Calculated properties

r2SCAN+rVV10 predicts that the reaction Si-CH3 + H2S → Si-SH + CH4 of one molecule with one Si-CH3 bond in Si40C44H60 model of a-SiC:H at 42 at% H (at one 1.85 Å bond picked for a low transition state, with the attacked Si bonded to 4 C, and the leaving C to 3 H and 1 Si at angles of 105°, 111° and 116° to the bond, with the molecule beside it, before it reacts) (remark: the glass is a bond-switching model) has a distance from the attacked Si to the leaving C of 1.85 Å, a distance from the attacked Si to the molecule's S of 3.68 Å, a distance from the molecule's S to the transferred H of 1.35 Å and a distance from the leaving C to the transferred H of 3.05 Å.